{"compound": "LiMnS2", "space_group": "No. 166", "system": "-0.75% equibiaxial strain in (10-10)", "method": "DFT (PBE)", "remark": "not the ground state", "average DOS within approximately ±0.2 eV of the Fermi level [states/eV per atom]": 0.452, "Fermi-surface average of v_F [10⁵ m/s]": 3.369, "DOS spin polarization near E_F [%]": 79.53, "maximum site-projected spin moment [μB]": 3.648, "E_strain [meV atom⁻¹]": 0.814, "mean biaxial stress (tension positive) [GPa]": -0.790}
{"compound": "Fe3Pd2", "space_group": "No. 139", "method": "PET-OMat-S (machine-learned potential)", "bulk modulus [GPa]": 157}
{"compound": "Cd2PI", "space_group": "No. 160", "method": "PBE+D3(BJ)", "min. optical phonon freq. at Γ (imag. as negative) [1/cm]": 33.12}
{"compound": "Zn4InScO7", "space_group": "No. 194", "system": "+3% (0001) biaxial strain, out-of-plane dimension fixed", "method": "DFT (PBE)", "average electron effective mass [m_e]": 0.19}